Calculated properties

- ligand-exchange reaction SiH(CH3)2(N(CH3)2) + Al(CH3)3 → Si(CH3)3(N(CH3)2) + AlH(CH3)2 in the gas phase: ωB97X-D3(BJ) Si–C internuclear separation for the new bond in the first-listed product 1.88 Å, Mayer bond order (MBO) of the newly formed Si–C bond in the first product 1.14, net atomic charge of Si in the first product by Hirshfeld partitioning 0.41 e, length of the newly formed Al–H bond in the second product 1.59 Å, Mayer bond order between the newly bonded Al and H atoms in the second product 0.94, charge on the aluminum centre in the second product by Hirshfeld partitioning 0.55 e
- the gas-phase protolysis SiHCl2CH3 + HCl → SiHCl3 + CH4: ωB97X-D3(BJ) bond length r(Si–C) (reactant 1, reacting bond) 1.85 Å, MBO of the reacting Si–C bond in reactant 1 1.15, net charge on the Si atom in reactant 1 by Hirshfeld partitioning 0.36 e, bond distance d(H–Cl) (reactant 2, reacting bond) 1.28 Å, Mayer bond order (MBO) of the reactive H–Cl bond in the second reactant 0.99